Computed values

an isolated pair of neutral Kr and Tc atoms, lowest electronic state found | scalar-relativistic r2SCAN | energy of the HOMO with the atoms 0.3 Å apart: -4.71 eV | energy of the HOMO with the atoms 0.35 Å apart: -1.00 eV | energy of the HOMO with the atoms 0.4 Å apart: -2.32 eV | energy of the HOMO with the atoms 0.45 Å apart: -5.22 eV | energy of the HOMO with the atoms 0.5 Å apart: -5.45 eV | energy of the HOMO with the atoms 0.6 Å apart: -4.83 eV
polar orthorhombic (Pca21) Hf0.5Zr0.5O2 with Ce on 12.5% of the cation sites, (111) film at +2% biaxial strain, one quasi-random Hf14Zr14Ce4O64 cell, single domain, axis 1 the long one and 3 along the polarization as counted from fluorite | r2SCAN+rVV10 (remark: not checked against measurements) | elastic stiffness constant C11: 289 GPa | elastic stiffness constant C22: 368 GPa | elastic stiffness constant C33: 364 GPa | elastic stiffness constant C23: 120 GPa | elastic stiffness constant C13: 85 GPa | elastic stiffness constant C12: 109 GPa
excess Cu atom in non-crystalline Na2Si2O5, defect charge 0, ensemble average over cells | r2SCAN (remark: not checked against measurements; a learned potential made the glass; a lower path may be missing; charge or spin leaves the guest in some cells) | diffusion barrier for 10 Å of travel starting at the global-minimum site: 1.26 eV
scandium trialuminide (Pm-3m), manganese-on-scandium substitution (Mn_Sc) | r2SCAN | Bader charge on Mn: 0.07 e | magnetic moment on the Mn atom: 3.49 μB | Ω_rel: -6.4 Å3 | d_min(Mn-Al): 2.83 Å
an isolated pair of neutral Co and Tc atoms, lowest electronic state found | scalar-relativistic r2SCAN | splitting between the two lowest-energy electron configurations found (R = 1.4 Å): 0.03 eV | splitting between the two lowest-energy electron configurations found (R = 1.5 Å): 0.08 eV | splitting between the two lowest-energy electron configurations found (R = 1.6 Å): 0.34 eV | splitting between the two lowest-energy electron configurations found (R = 1.8 Å): 0.14 eV | splitting between the two lowest-energy electron configurations found (R = 2 Å): 0.66 eV
corundum (aluminum oxide), yttrium–hydrogen defect pair (Y_Al–H_i), C3-symmetric defect with net charge -1 | HSE06 at r2SCAN's lattice | bond length r(H–Al) in the defect centre: 1.597 Å
amorphous In-Zn oxide (In:Zn = 1:3), O atom (bonded to 4 Zn; 2.65 Å from the defect) at interstitial H (charge +1; as a hydroxyl; nearest metals Zn at 2.3 Å, Zn at 2.4 Å, Zn at 2.4 Å, Zn at 2.6 Å and Zn at 2.6 Å) | HSE06 on r2SCAN geometries (remark: such values missed their lab check; a learned potential made the glass) | ¹⁷O quadrupole coupling constant (C_Q): 3.97 MHz
diruthenium phosphide (Pnma), r2SCAN-relaxed structure, b < a < c | PBEsol | average Fermi velocity: 1.93 ×10⁵ m/s
the aqueous cleavage of the Si-C bond of Si(OH)F2-CH2SiH3 (a cluster model of SiC or SiCO) by OH⁻, 3 further explicit waters, etchant at 1 mol/L, associative path | r2SCAN-D4/SMD//B3LYP-D4 (remark: this method missed its lab check) | Δ‡G at 25 °C (greatest increase from the reactants or any preceding local minimum): 117.4 kJ mol⁻¹ | log₁₀(k_TST/s⁻¹) per bond (25 °C, [etchant] = 1 M): -7.8
pristine W(110), Ti atom (in Cl2Ti; bonded to 2 Cl, and to 4 W of the surface) of reacted TiCl4 (split into Cl2Ti (on W) and 2 × Cl (on W)), adsorbate coverage of 0.88 per nm² | r2SCAN on r2SCAN+rVV10 geometries (remark: other products may be lower) | Bader charge on Ti in the ground state: 1.32 e | final-state Bader charge of Ti, including the core-hole charge: 0.94 e | adsorbate Bader electron gain in the core-hole state (overstates charge transfer): 1.29
gallium(III) nitride (P63mc), ordered alloy with Cd substituting for 1 of 8 Ga atoms, wurtzite phase, neutral Ga7CdN8 cell with P3m1 symmetry, sheared on the (10-10) plane in the [-12-10] direction, all other stresses relaxed to zero | r2SCAN (remark: run without spin, though a magnetic state lies lower at the highest stress) | relative volume change at 1.4% shear strain: 0.0 % | relative volume change at 3.5% shear strain: 0.0 % | relative volume change at 7% shear strain: -0.1 % | relative volume change at 10.5% shear strain: -0.3 % | relative volume change at 14% shear strain: -0.5 % | relative volume change at 17.5% shear strain: -0.9 %
bare Pnma-NiSi(010) (shortest cell edge along b), C atom (in C4F5; bonded to 2 C, and to Ni of the surface) of reacted hexafluorobutadiene (split into C4F5 (on Ni and Si) and F (on Si)), adsorbate coverage of 0.89 per nm² | PBEsol ΔSCF on r2SCAN+rVV10 geometries (remark: not checked against measurements; the thin slab distorts; the surface is metastable, as it has a lower form; other products may be lower) | core-level C 1s binding-energy shift (relative to C bonded to 2 C and F in gaseous C4F6, after adding the adsorbate-free surface's work function): -6.02 eV
clean Si(100)-p(2×2) with buckled dimers, surface Si atom (bonded to 3 Si, and to Br of the adsorbate; 0.3 Å below the adsorbate-free surface's top heavy atom) beside reacted SiBr4 (split into Br3Si (on Si) and Br (on Si)), adsorbate coverage of 0.85 per nm² | PBEsol ΔSCF on r2SCAN+rVV10 geometries (remark: its lab check passed, but had no case like this; other products may be lower) | Si 2p3/2 XPS peak position on a binding-energy scale zeroed at the adsorbate-free surface's vacuum level and calibrated with one measured line: 105.06 eV | Si 2p3/2 BE shift from the substrate signal: 0.71 eV
pristine Cu(111), surface Cu atom (bonded to 9 Cu, and to Si and I of the adsorbate; 0.1 Å above the adsorbate-free surface's top heavy atom; one of 2 alike) beside intact adsorbed SiH2I2, adsorbate coverage of 1.14 per nm² | r2SCAN ΔSCF on r2SCAN+rVV10 geometries (remark: its lab check passed, but had no case like this; partly dissociated, with a bond stretched by over 18%; at best metastable, as a reacted form is lower) | Cu 2p3/2 core-level binding energy (CLBE, Fermi-level reference, aligned to one measured peak): 933.11 eV | Cu 2p3/2 BE shift from the substrate signal: 0.30 eV | initial-state component of the Cu 2p3/2 binding energy shift with respect to the substrate line: 0.29 eV | ΔBE_final(Cu 2p3/2) vs. substrate peak: 0.01 eV
Rh(CH2CHCH)(CO)2* → Rh(CO)2* + CH2CHCH* on Rh(111) precovered with 9.9 O atoms/nm², surface cell area 1.01 nm² | harmonic transition-state theory on r2SCAN+rVV10//rev-vdW-DF2 (remark: the same calculation in rev-vdW-DF2 missed its lab check on clean surfaces' barriers; the layer rearranges into a higher form than its reference, and a lower one may exist; the search may have missed a lower arrangement of the layer; the slab's lower magnetic state isn't used) | decadic logarithm of the forward rate coefficient in s⁻¹ at 200 °C: -2.3 | decadic logarithm of the forward rate coefficient in s⁻¹ at 300 °C: 0.6 | decadic logarithm of the forward rate coefficient in s⁻¹ at 400 °C: 2.7 | log10(k_rev/s⁻¹) at 300 °C, per site at unit coverages: -0.2
gas-phase dissociation GaMe2(SMe) → GaMe2 + SMe | B2GP-PLYP-D3(BJ)//ωB97X-D3(BJ) (remark: not checked against measurements) | bond cleavage energy at 0 K: 3.59 eV
rutile TiO2 with 1 Al for Ti and 1 Ta for Ti in 8 formula units, lowest arrangement found, (110) film at 0% biaxial strain, space group Cm, the ideal rutile cell's axes a ≤ b, single domain at 0 K and fixed strain | LDA (remark: the same calculation in r2SCAN+rVV10 missed its lab check; for one orientation of the dopants; the cell is polar, so this may be a frozen ferroelectric's response; undoped rutile TiO2 comes out much too soft) | avg. static dielectric constant κ: 105 | static relative permittivity along the film normal: 142 | a-axis static dielectric constant: 112 | static dielectric constant along b: 112 | static permittivity parallel to the c axis: 92.6
phosphosilicate glass (PSG) with P:Si = 1:8 (Si32P4O74 model), one Ne atom | r2SCAN+rVV10 (remark: not checked against measurements; the glass is a bond-switching model) | insertion energy at the most favorable site (from the gas phase, negative when bound, median across 5 cells): -0.16 eV | zero-point-corrected solution energy at the lowest-energy site (gas-phase reference, negative when bound, median over 5 cells): -0.15 eV
Al(acac)I adsorbed on Al-terminated θ-CuAl2(001), acac: acetylacetonate | rev-vdW-DF2 (remark: the surface itself rearranges) | d(Al–I) in the adsorbate: 2.53 Å
alpha-quartz silicon dioxide, zirconium–vacancy defect pair (Zr_Si–V_O), charge +1, spin 1/2, about C1 symmetry, nucleus: Zr with 3 O at 1.89 Å, part of the defect, 3.03 Å from the atom with the most spin | HSE06 (remark: this charge is never the stable one) | e²qQ/h (⁹¹Zr): -37.5 MHz | η: 0.41 | Voronoi spin population of the atom: 0.280 electrons | atomic s spin population ρ_s (PAW sphere): 0.038 electrons | l = 1 component of the spin population in the atom's PAW sphere: 0.014 electrons | d-orbital spin population in the atom's PAW sphere: 0.076 electrons
monoclinic HfO2 (P21/c), interstitial N, charge +3, atom: N with 2 O at 1.28 to 1.29 Å and 3 Hf at 2.45 to 2.95 Å, part of the defect | r2SCAN | ground-state Bader charge of N: 0.54 e
cubic Y2O3 (Ia-3), C on Y's site, on the 24d site with 6 O neighbours at a mean 2.28 Å | r2SCAN with HSE06 band edges (remark: this method missed its lab check) | most positive thermodynamically stable charge state: 1 e
bare Si0.5Ge0.5(100) slab whose surface dimers are buckled with p(2×2) periodicity, reaction SiH3Me → SiH2Me* + H* (SiH3Me = methylsilane), cell footprint 1.22 nm², gas pressure set to 10 Pa | transition-state theory on HSE06-D3(BJ)//r2SCAN+rVV10 (remark: r2SCAN+rVV10 missed its lab check on sticking probabilities; a lower path may exist; one random arrangement of the alloy) | Arrhenius E_a of the reaction from the adsorbed state at 250 °C: 0.47 eV | base-10 logarithm of the unimolecular rate constant from the adsorbed state in s⁻¹ at 250 °C: 8.2 | lg(k_rev/s⁻¹), T = 250 °C: -4.2 | log10 of the gross forward rate per site in s⁻¹ at 250 °C, not corrected for the reverse reaction: 3.3
hydroxylated anatase TiO2(001), OH_t density = 4.7 nm⁻² (t = terminal), reaction O-Ti(NMe2)3* + H2O → O-Ti(NMe2)2(OH)* + HNMe2 (co-reactant's ligand exchange; following O-H* + Ti(NMe2)4 → O-Ti(NMe2)3* + HNMe2; the grafted Ti is bonded to one O of the surface), 1.28 nm² surface cell | transition-state theory on RPBE//r2SCAN+rVV10 (remark: r2SCAN+rVV10 missed its lab check on barriers; a barrierless path may exist; a higher saddle may lie on the way; a lower path may exist) | lg(k/s⁻¹), adsorbed state → TS, at 300 °C: 3.3
HF-induced splitting of WO2(OH)-OWO2OH (WO3 model cluster) at its W–O bond under aqueous conditions, microsolvated by 3 extra waters, 1 mol/L etchant, metal binds the entering ligand first | ωB97M-V/SMD//B3LYP-D4 (remark: this method missed its lab check; includes the metal's uptake of water; the metal may hold too few waters; forms with a further bridge, which can be much lower, were left out) | relative Gibbs energy of the pre-reactive complex (25 °C, separated reactants as zero): -12.6 kJ mol⁻¹ | relative free energy of the pre-cleavage intermediate carrying a new non-aqua ligand on the metal (25 °C, sum of isolated reactants set to zero): -51.5 kJ mol⁻¹ | relative free energy of TS2 at 25 °C (W-O cleavage, separated reactants taken as zero): -4.9 kJ mol⁻¹ | free energy of the product complex with respect to the isolated reactants at 25 °C: -7.2 kJ mol⁻¹
formation of Ir(1,5-COD)* and cyclo[C(CH2)CHCHCHCH]* from Ir(cyclo[C(CH2)CHCHCHCH])(1,5-COD)* on Ir(211), cod: 1,5-cyclooctadiene | r2SCAN+rVV10//rev-vdW-DF2 (remark: this method puts whole depositions too far uphill) | reaction energy at infinite separation of the adsorbed species: -1.13 eV
Σ3 (110)/(114)[1-10] ATGB of CsCl-type IrAl | RPBE (remark: not checked against measurements) | grain boundary energy: 1.092 J m⁻²
germanium (Fd-3m), In_Ge at the (111) intrinsic stacking fault, net charge -1 e | PBEsol on rescaled r2SCAN geometries (VASP) (remark: not checked against measurements) | E_seg at the site nearest the fault plane, negative for binding: -0.023 eV
aqueous oxidation of the Si-Si bond of Si(SiH3)(OH)2-SiH3 (a cluster model of silicon) by peracetic acid with HF, extra explicit H2O: 3, etchant: 1 M and preassociated, oxidation: multistep | PBE0-D3(BJ)/SMD//B3LYP-D4 (remark: this method missed its lab check; the change with temperature is unreliable) | log10 of the reaction rate per bond in 1/s from the Eyring equation at 80 °C with the preassociated etchant complex at 1 M: 1.4
vapor-phase ligand metathesis of Ta(CH3)3Cl2 with Al(CH3)3 giving Ta(CH3)4Cl and Al(CH3)2Cl | collision-limit rate theory on r2SCAN-D4//ωB97X-D3(BJ) (remark: not checked against measurements; no saddle was found, and the real rate may be far lower) | log10 rate constant (upper bound, cm3 molecule-1 s-1, 100 °C, high-P limit): -12.1 | log10 rate constant (upper bound, cm3 molecule-1 s-1, 200 °C, high-P limit): -11.2 | log10 rate constant (upper bound, cm3 molecule-1 s-1, 300 °C, high-P limit): -10.7 | log10 rate constant (upper bound, cm3 molecule-1 s-1, 400 °C, high-P limit): -10.3
gas-phase reaction Ru(PhEt)(cod) → Ru(cod) + PhEt, PhEt: ethylbenzene, cod: 1,5-cyclooctadiene | PBE0-D3(BJ) | shortest Ru-C distance to the leaving group in the reactant geometry: 2.180 Å | max. Ru-C bond length, leaving ligand in reactant: 2.260 Å | cumulative Wiberg-Mayer bond order of the leaving ligand to the remaining fragment: 1.67 | q_Bader(leaving ligand) in the reactant: -0.15 e | vertical bond dissociation energy, electronic energy only: 296 kJ mol⁻¹
hexagonal lanthana, silicon–oxygen defect pair (Si_La–O_i), ground-state structure at each charge state q | HSE06 (remark: the pair may not be bound; not checked against measurements) | lowest principal value of the force dipole tensor at defect charge q = +1, Fermi level at the top of the valence band (positive when it dilates the crystal): -3.3 eV | median eigenvalue of P_ij for q = +1 and E_F = E_v (positive = lattice expansion): 1.3 eV | elastic dipole tensor, max. principal value (q = +1, E_F at VBM, > 0 for expansion): 15.2 eV